First-principles data

Q: What does DFT-PBEsol give for RuMn3S8 [R-3]?
A: The formation energy is -0.64 eV atom⁻¹.

Task: estimate the DFT-PBE result for Na3In2Cl5 [C2/m].
Answer: formation energy -1.41 eV atom⁻¹

Task: estimate the DFT-PBEsol result for Zr3NbO8 [Pmm2].
Answer: formation energy -3.26 eV atom⁻¹

Q: What does PET-OMat-S (machine-learned potential) give for HfWS4 [P-4m2]?
A: The formation energy is -0.62 eV atom⁻¹.

Task: estimate the vdW-DF2 result for Hf2ZrTiO8 [Pmm2] (remark: doubtful: it includes the strain energy of another functional's geometry).
Answer: formation energy -3.66 eV atom⁻¹

Task: estimate the DFT (LDA) result for ScAlB2N4 [Pm] (remark: doubtful: it includes the strain energy of another functional's geometry).
Answer: formation energy -1.28 eV atom⁻¹

Task: estimate the DFT-PBE result for Ni2SSe [P-6m2].
Answer: formation energy -0.24 eV atom⁻¹

Q: What does DFT-PBEsol give for Zr2CuSe4 [Fd-3m]?
A: The formation energy is -1.12 eV atom⁻¹.

Task: estimate the MACE-MPA-0+D3(BJ) (machine-learned potential) result for Mg2CdSn5O8 [Pm].
Answer: formation energy -1.68 eV atom⁻¹

Q: What does DFT-PBE give for Te4Se5 [P1] (P1 chemical order, 89% hetero-pairs) (remark: doubtful: it includes the strain energy of another functional's geometry)?
A: The formation energy is 0.01 eV atom⁻¹.

Task: estimate the DFT-PBE result for LiCaCu4 [Cmmm].
Answer: formation energy -0.12 eV atom⁻¹

Task: estimate the PET-MAD-S 1.6 (machine-learned potential) result for Cu2GaAlTe4 [I-4].
Answer: formation energy -0.40 eV atom⁻¹

Q: What does SevenNet-l3i5 (machine-learned potential) give for BaTiO3 [Amm2]?
A: The formation energy is -3.09 eV atom⁻¹.
Experiment gives BaTiO3 (P4mm) a formation enthalpy of -1659.8 kJ/mol (298 K).

Q: What does PET-OMat-S (machine-learned potential) give for AgLaW2Se8 [I-4]?
A: The formation energy is -0.44 eV atom⁻¹.

Task: estimate the DFT-PBEsol result for SrPbZr2O6 [Pmm2].
Answer: formation energy -2.97 eV atom⁻¹

Task: estimate the DFT-r2SCAN result for Ba2OsAlSe6 [Fm-3m].
Answer: formation energy -0.94 eV atom⁻¹